| crystal | symmetry | case | method | work function [eV] |
|---|---|---|---|---|
| InMoO4(0 1 0) slab | Cmmm, orthorhombic | film thickness 13.6 Å | vdW-DF-C09 | 4.65 |
| AuNiPd2(10-10) slab | R-3m, rhombohedral | film thickness 4.8 Å | hybrid DFT (HSE06) | 4.96 |
| BaMgAg | P4/nmm | (100) surface, 7.0 Å film | hybrid DFT (HSE06) | 2.72 |
| SnNi2Sb(1 0 0) slab | Pmmn, orthorhombic | film thickness 11.9 Å | DFT (LDA) | 4.85 |